Simulation summary

Q: What does r2SCAN ΔSCF on r2SCAN+rVV10 geometries give for a surface Mo atom (bonded to 10 Mo, and to O and Mo of the adsorbate; level with the adsorbate-free surface's top heavy atom; one of 2 alike) beside reacted MoO2Cl2 (split into ClMo (on Mo), 2 × O (on Mo) and Cl (on Mo)) on clean Mo(110) surface (coverage = 0.89/nm2) (remark: its lab check passed, but had no case like this; other products may be lower)?
A: The Mo 3d5/2 core-level binding energy relative to EF (calibrated against one experimental peak) is 227.65 eV, the Mo 3d5/2 core-level shift with respect to the substrate line is -0.25 eV, the initial-state Mo 3d5/2 chemical shift referenced to the substrate signal is -0.27 eV and the Mo 3d5/2 final-state shift vs. the substrate line is 0.02 eV.